Computed values

| Formula | Case | Method | Remark | Ground-state QTAIM charge of Ti [e] |
|---|---|---|---|---|
| AlN(0001), with three F for every four top Al atoms | Ti atom (bonded to 4 Cl, and to 2 F of the surface) of intact adsorbed TiCl4, coverage 1.00 per nm² | r2SCAN on r2SCAN+rVV10 geometries | the slab has an unscreened polarization field; a bond of the surface opens | 2.13 |